Computed values

According to HSE06, C on Si's site next to interstitial Cl in diamond cubic Si (Fd-3m) (net spin 0 μB at charge +1 and 1 μB at charge 0) has a transition level above valence band (+1/0) of 0.94 eV and a transition level below conduction band (+1/0) of 0.20 eV.
At the r²SCAN level, the point defect Hf$_\text{Nb}$ in niobium trialuminide (I4/mmm) (chemical-potential range limited by precipitation of the pure elements or by vacancies forming spontaneously, without other compounds as competing phases) (remark: not checked against measurements) shows a solution energy (Nb-rich, Hf from bulk Hf) of 0.43 eV and a solution energy (Al-rich, Hf from bulk Hf) of -1.49 eV.
At the r²SCAN level, the (Sr$_\text{Hf}$ + C$_\text{O}$) complex in hafnium(IV) oxide (Pca2$_{1}$) (charge -1, at a 3-fold site of O, C1 symmetry, local vibrational mode: the highest of 2, mainly a stretch of O-C) (remark: its lab check passed, but had no case like this) shows a harmonic wavenumber of 892 cm-1, a harmonic wavenumber (¹³C in place of ¹²C at the defect's C) of 870 cm-1 and a harmonic wavenumber (¹⁸O in place of ¹⁶O at an O 1.47 Å from the defect's C) of 877 cm-1.
According to ωB97X-D3(BJ), the reactant complex of the gas-phase abstraction Sc(Me-amd)Cp2 + CH3 → Sc(CH3NC(CH2)NCH3)Cp2 + CH4 (doublet; Me-amd: N,N'-dimethylacetamidinate) has a C-H distance (bond that the reaction breaks) of 1.10 Å, a C-H Mayer bond order (bond that the reaction breaks) of 0.94, a C-H distance (bond that the reaction forms) of 2.96 Å and a C-H Mayer bond order (bond that the reaction forms) of 0.00.
According to r²SCAN, Mg_Ir in a-Ir$_{45}$Ta$_{55}$ (site average) (remark: not checked against measurements; a learned potential made the glass; only 2 sites gave a value; sites were chosen for an easy hop of the host's atom) has a binding energy to a neighbouring Ir vacancy (positive if they attract) of -0.30 eV.
According to transition-state theory on PBEsol, a single Hf adatom on Pd(111) (remark: the same calculation in r2SCAN+rVV10 missed its lab check on barriers) has a rate per path of hopping in the easiest direction (25 °C) of 1.6e+10 s⁻¹ and a rate per path of hopping in the easiest direction (100 °C) of 4.3e+10 s⁻¹.
According to rev-vdW-DF2, Ir(C$_{2}$H$_{4}$)$_{2}$(O2C5H7) adsorbed on CH$_{3}$-precovered Ir(211) at 6.6 CH$_{3}$ nm⁻² (1.82 nm² cell, acac: acetylacetonate) (remark: this method missed its lab check on clean surfaces) has an adsorption energy (negative if bound) of -0.75 eV.
According to r²SCAN, diffusion of the interstitial N along the coincidence interface of C54 TiSi2(001) with Ta-terminated WC-type TaN(0001) (matched at 7:19 surface cells, rotated by 4.2°, TaN strained by -1.2% and -1.8%, with a the shortest axis and c the longest) (remark: this method missed its lab check; an idealized interface; the host has moments that may be an artifact; not relaxed in its magnetic state) has a segregation energy from the same defect in bulk TiSi2 (negative if bound) of -2.29 eV.
According to HSE06 on r²SCAN geometries, an O atom (bonded to 4 Zn; 2.61 Å from the defect) at an O vacancy holding one H (charge +1; as H on metal; the missing O was bonded to 4 Zn; nearest metals Zn at 1.9 Å, Zn at 2.0 Å, Zn at 2.2 Å, Zn at 2.3 Å and Zn at 2.7 Å) in amorphous In-Zn mixed oxide with a molar In-to-Zn ratio of 1:5 (remark: such values missed their lab check; a learned potential made the glass) has a quadrupole coupling C_Q of ¹⁷O of -3.19 MHz.
At the binary-encounter-Bethe (BEB) theory on G0W0 levels//ωB97X-D3(BJ) level, gaseous PdCl (name: palladium monochloride) (remark: not checked against measurements) shows an electron-impact ionization rate coefficient (Maxwellian electrons, kT = 2 eV) of 4e-16 m³/s, an electron-impact ionization rate coefficient (Maxwellian electrons, kT = 3 eV) of 3e-15 m³/s, an electron-impact ionization rate coefficient (Maxwellian electrons, kT = 5 eV) of 1.8e-14 m³/s and an electron-impact ionization rate coefficient (Maxwellian electrons, kT = 10 eV) of 8.1e-14 m³/s.
According to HSE06 on r²SCAN geometries, an O atom (bonded to 3 Ga; to 1 In and 3 Ga without the defect; 3.93 Å from the defect) at an O vacancy (charge +2; the missing O was bonded to 1 In and 2 Ga; nearest metals Ga at 2.5 Å, In at 2.7 Å, In at 3.4 Å, Ga at 3.6 Å and Ga at 3.7 Å) in amorphous In-Ga mixed oxide with a molar In-to-Ga ratio of 1:5 (remark: such values missed their lab check; a learned potential made the glass; includes a lasting rearrangement of the glass) has a quadrupole coupling C_Q of ¹⁷O of 5.54 MHz.
At the HISS level, the point defect B$_\text{N}$ in c-boron nitride (spin magnetic moments of 1 and 2 μB in charge states +1 and 0, respectively) (remark: the spin is unsure; a lower electronic state was found; other motions may carry the capture; such barriers missed their lab check, and real ones can be far lower) shows a Marcus capture barrier (hole capture at charge 0) of 0.04 eV.